Computed values

1. splitting of CHCHC* into co-products CHC* and CH* on the (10-11) face of ruthenium: rev-vdW-DF2 TS bond distance of the cleaving C–C bond 1.81 Å, absolute value of the transition-state imaginary frequency, frozen slab 344 cm-1, net Bader charge on the adsorbate in the activated complex -1.09 e, ΔE_ZPE‡ for the forward reaction -0.08 eV
2. the reaction CHCC* → CH* + C2* on Mo(321): rev-vdW-DF2 TS bond distance of the cleaving C–C bond 1.89 Å, absolute value of the transition-state imaginary frequency, frozen slab 350 cm-1, net Bader charge on the adsorbate in the activated complex -2.20 e, ΔE_ZPE‡ for the forward reaction -0.08 eV